Simulation summary

| formula | case | method | remark | standard deviation of the whole ESR pattern from In, Ga and H hyperfine splittings [mT] | standard deviation of the whole ESR pattern from In, Ga and H hyperfine splittings (without the nucleus that adds most) [mT] | participation ratio of the spin (as a share of a cell of about 180 atoms) |
|---|---|---|---|---|---|---|
| amorphous Ga2O3 | O vacancy with one H 3.4 Å away (charge 0; as H on metal; the missing O was bonded to 3 Ga; the metals nearest to the vacant site are Ga at 2.2 Å, Ga at 2.4 Å, Ga at 2.6 Å, Ga at 3.1 Å and Ga at 3.3 Å) | r2SCAN | not checked against measurements; a learned potential made the glass; this form is never the stable one in HSE06 | 181.0 | 2.7 | 0.014 |